CH3CHC adsorbed on Rh(111) | optB88-vdW//rev-vdW-DF2 (remark: the same calculation in rev-vdW-DF2 missed its lab check) | formation energy with CH₄(g) and H₂(g) as reference states 2.03 eV
O at an interstitial site in amorphous In-Ga-Zn oxide (In:Ga:Zn = 10:1:1 at. ratio), at a site where it rests at charge 0 as a peroxide ion, with O bonded to In at 2.18 Å, In at 2.26 Å, and O bonded to In at 2.16 Å, In at 2.22 Å, Fermi level at the conduction band minimum, against ½O2 | DFT (r2SCAN) (remark: a learned potential made the glass; not checked against measurements, and a related check on crystals missed; a single hole may be bound too weakly; one site in one model) | charged-state formation energy (q = -1) 0.59 eV
N occupying the oxygen site in amorphous 3:1:1 In-Ga-Zn oxide, at an O site originally bonded to In at 2.12 Å, In at 2.24 Å, In at 2.34 Å, In at 2.37 Å, Fermi level at the conduction band minimum, against ½N2 and ½O2 | DD-PBE0 (remark: a learned potential made the glass; not checked against measurements, and a related check on crystals missed; one site in one model; includes a lasting rearrangement of the glass) | charged-state formation energy (q = +1) 5.15 eV
TiCp(NH) adsorbed on N/Ti-terminated TiN(100) | optB88-vdW//rev-vdW-DF2 (remark: the same calculation in rev-vdW-DF2 missed its lab check) | formation energy taking Ti(s), CH₄(g), NH₃(g) and H₂(g) as the reference states 3.31 eV
SiClF adsorbed on Ni/Si-terminated NiSi(010) (axes b < a < c) | r2SCAN+rVV10//rev-vdW-DF2 (remark: the same calculation in rev-vdW-DF2 missed its lab check) | formation energy w.r.t. HF(g) + SiH₄(g) + HCl(g) + H₂(g) -3.43 eV
O_i in a-Ga₂O₃, at a site where it rests at charge 0 as a peroxide ion, with O bonded to Ga at 1.88 Å, Ga at 2.15 Å, and O bonded to Ga at 1.98 Å, Ga at 2.08 Å, Fermi level at the conduction band minimum, against ½O2 | hybrid DFT (HSE06) (remark: a learned potential made the glass; not checked against measurements, and a related check on crystals missed; one site in one model) | charged-state formation energy (q = 0) 0.98 eV | charged-state formation energy (q = -2) -2.54 eV
atomic P adsorbed on Al-terminated RuAl(100) | r2SCAN+rVV10//rev-vdW-DF2 (remark: the same calculation in rev-vdW-DF2 missed its lab check) | formation energy with PH₃(g) and H₂(g) as reference states -1.30 eV
CH3CC adsorbed on Si-terminated TaSi2(10-12) | rev-vdW-DF2 (remark: this method missed its lab check) | formation energy with CH₄(g) and H₂(g) as reference states 2.60 eV
Cl on O's site in amorphous In-Ga-Zn oxide (In:Ga:Zn = 1:2:1), mean over sites, Fermi level at the conduction band minimum, against ½Cl2 and ½O2 | HISS (remark: a learned potential made the glass; not checked against measurements) | charged-state formation energy (q = +1) 2.07 eV
CH₃CHCH adsorbed on RhSi(011) (MnP type, b < a < c setting) with Si termination | r2SCAN+rVV10//rev-vdW-DF2 (remark: the same calculation in rev-vdW-DF2 missed its lab check) | formation energy with CH₄(g) and H₂(g) as reference states 2.62 eV
fluorine incorporated in place of oxygen in a low-density amorphous InGaZnO₄ network (mass density 5.24 g/cm³), at an O site originally bonded to Zn at 1.99 Å, Zn at 2.00 Å, In at 2.05 Å, In at 2.16 Å, Fermi level at the conduction band minimum, against ½F2 and ½O2 | hybrid DFT (HSE06) (remark: a learned potential made the glass; not checked against measurements; one site in one model; the ion has left its site, so it's more like an interstitial near a neutral vacancy) | charged-state formation energy (q = -1) -0.09 eV
CH3O adsorbed on Si/Ti-terminated C54-TiSi2(131) (axes a < b < c) | optB88-vdW//rev-vdW-DF2 (remark: the same calculation in rev-vdW-DF2 missed its lab check) | formation energy w.r.t. CH₄(g) + H₂O(g) + H₂(g) -0.78 eV
CHCCHCCH adsorbate on Ru(0001) | optB88-vdW//rev-vdW-DF2 (remark: the same calculation in rev-vdW-DF2 missed its lab check) | formation energy with CH₄(g) and H₂(g) as reference states 4.73 eV
fluorine interstitial defect in a-In-Ga-O, In/Ga = 1/1, mean over 3 sites with 3 In around the defect's anion, Fermi level at the conduction band minimum, against ½F2 | hybrid DFT (HSE06) (remark: a learned potential made the glass; not checked against measurements) | charged-state formation energy (q = -1) -2.92 eV
Al(CH₃)₃Cl adsorbate on Mo(111) | r2SCAN+rVV10//rev-vdW-DF2 (remark: the same calculation in rev-vdW-DF2 missed its lab check; some starts fell apart, so it may be short-lived) | formation energy taking Al(s), CH₄(g), HCl(g) and H₂(g) as the reference states -1.91 eV
AlClI₃/γ-TiAl(110) (Al-terminated) | optB88-vdW//rev-vdW-DF2 (remark: the same calculation in rev-vdW-DF2 missed its lab check; a bond is so stretched that an adsorbate may be little more than its pieces) | formation energy taking Al(s), HCl(g), HI(g) and H₂(g) as the reference states -6.11 eV